First-principles data

rev-vdW-DF2//r²SCAN+rVV10 run on (11-20) face of AlN, otherwise bare, reaction H2O(g) + H* → OH* + H2(g) (exchange with a surface group; the molecule's H atom bonds to the surface group's H atom, and the rest of the molecule stays on the surface) at a surface Al atom, 1.07 nm² surface cell (remark: not checked against measurements; a lower path may exist; the saddle may be that of another motion) finished: transition-state energy above the adsorbed reactants = 1.26 eV, relative energy of the TS (separated reactants = 0) = -0.71 eV, reverse activation barrier E_a,r with respect to the adsorbed products = 0.14 eV, overall barrier for reaction and desorption, taken as the largest uphill energy difference from any earlier to any later state = 1.34 eV